cubic ordered Mg0.25Zn0.75Se (P-43m), fluorine-on-selenium substitution (FSe), alloy with ordered site occupancies by r²SCAN → distance between F and its nearest neighbor Mg in the +1 charge state 1.88 Å, distance of the F atom from the lattice site, charge +1 0.73 Å